We ran GGA-PBEsol on a neutral La monovacancy in MgLa$_2$Pd$_3$As$_4$ (P$\bar{4}$m2) (40-atom supercell, elemental reference states) and found that its formation energy is 3.76 eV.
When La$_3$Pd (Cmcm) is calculated with GGA-PBEsol, the computed bandgap energy is 0.00 eV.
We ran MACE-MPA-0 (machine-learned potential) on Ni$_2$PtI$_9$ (P3) and found that its formation enthalpy is -0.16 eV/atom.
We ran GGA-PBEsol on the (101) Ta$_4$Ir$_5$Zn surface (P4/mmm) (11.4 Å thick film) and found that its electron work function is 4.41 eV.
We ran r2SCAN+SOC on a neutral Zr monovacancy (next to 6 Bi, 1 Hf and 3 Zr) in ordered Hf$_{0.25}$Zr$_{0.75}$Bi (Pmmn) (32-atom supercell, elemental reference states) (remark: doubtful: it includes the strain energy of another functional's geometry) and found that its formation energy is 2.08 eV.
When the (110) FePd$_2$Au surface (P4/mmm) (7.8 Å thick film) is calculated with HSE (remark: doubtful: it includes the strain energy of another functional's geometry), the surface formation energy is 1.33 J m⁻².
We ran HISS on RbF2 (I4/mmm) and found that its density of states within about 0.4 eV of the Fermi energy is 0.831 states/eV per atom.
When the (010) surface of CuPdBiSe3 (P212121) (4.0 Å film) is calculated with HISS, the computed bandgap energy is 0.86 eV.
We ran r²SCAN on the (001) surface of NiSbTe (P213) (9.4 Å film) and found that its surface formation energy is 0.43 J m⁻².
We ran r²SCAN on Ta$_2$Co (I4/mcm) and found that its density of states within about 0.4 eV of the Fermi energy is 0.870 states/eV per atom.
When the (10-10) surface of BaPd2Ga (P63/mmc) (11.4 Å film) is calculated with GGA-PBEsol, the density of states within about 0.2 eV of the Fermi energy is 0.665 states/eV per atom.
We ran PBEsol+SOC on Ta on the U site in Ba$_2$UMnO$_6$ (Fm$\bar{3}$m) (sublattice concentration 1/4) (remark: doubtful: the moment doesn't fit the electron count, so bands are partly filled on this k-mesh) and found that its total spin moment m$_s$ of the cell is 18.43 μ_B, its highest spin moment of any atom is 4.158 μ_B and its maximum absolute local orbital moment is 0.611 μ_B.
When S on the Te site in MgPd$_7$As$_2$Te$_2$ (I4/mmm) (sublattice concentration 1/4) is calculated with GGA-PBEsol, the density of states within about 0.4 eV of the Fermi energy is 0.416 states/eV per atom.
When Te on the Cl site in Ba$_2$NCl (R$\bar{3}$m) (sublattice concentration 1/7) is calculated with HSE, the computed maximum gap around the Fermi energy is 1.721 eV, the computed energy gap between occupied and unoccupied states is 0.033 eV, the total spin moment m$_s$ of the cell is 0.991 μ_B and the highest spin moment of any atom is 0.121 μ_B.
When Si on the Ga site (site 2 of 3) in Ca$_2$PtPd$_3$Ga$_4$ (C222) (sublattice concentration 1/12) is calculated with r²SCAN, the density of states within about 0.4 eV of the Fermi energy is 0.430 states/eV per atom.
We ran GGA-PBEsol on Si2C (I41/amd) and found that its volume per atom is 12.9 Å³ per atom.